monoclinic AlIn2 in C2/c, no. 15, (001) face, 8.9 Å film; r²SCAN; mean NN distance 2.877 Å; film thickness (nucleus to nucleus) 7.286 Å; closest atom–atom distance 2.714 Å
NaSbSe2 in C2/m; HSE; optical absorption threshold at 10 per micron 2.037 eV; reflectivity at 589 nm 35.65 %; refractive index at 589 nm 3.889; absorption index k at 589 nm 0.521; refractive index at 193 nm 0.992; absorption index k at 193 nm 2.146
orthorhombic O8V2Zn3 in Cmce, no. 64, Ti substituting for Zn (Ti(Zn)) (site 2 of 2), 1 in 6; GGA-PBEsol; substitutional energy -2.6 eV
tetragonal CoMn3 in P4/mmm, no. 123, (110) face, 7.9 Å film; GGA-PBEsol (remark: doubtful); work function 4.9 eV
tetragonal Ag2Au2La in I4/mmm, no. 139; r²SCAN; computed bandgap energy 0.0 eV
orthorhombic Si in P222_1, no. 17, neutral vacancy (V(Si)) (site 3 of 7), 72-atom cell, from the pure elements; r2SCAN+rVV10; E_form 3.8 eV
trigonal Ge2SSe in P3m1, no. 156, As substituting for Se (As(Se)), 1 in 9; rVV10; substitutional energy 0.8 eV
tetragonal Nb4RhTa3 in P4/mmm, no. 123; HSE; computed bandgap energy 0.0 eV
tetragonal Al5Fe in I4/mcm, no. 140, neutral Fe monovacancy (V(Fe)), 24-atom cell; PBEsol+SOC; near-Fermi-level density of states (DOS, window half-width ≈ 0.4 eV) 0.503 states/eV per atom
orthorhombic TlV5 in Cmmm, no. 65; r2SCAN-L; near-Fermi-level density of states (DOS, window half-width ≈ 0.4 eV) 0.912 states/eV per atom
tetragonal CoFeP2Pd2 in P-4m2, no. 115, Sb substituting for P (Sb(P)), 1 in 8; HSE; near-Fermi-level density of states (DOS, window half-width ≈ 0.4 eV) 0.338 states/eV per atom
orthorhombic LiPd3Sr3 in Cmcm, no. 63; GGA-PBEsol; polycrystalline transverse sound velocity 1.885 km s⁻¹; ΘD (elastic) 216.2 K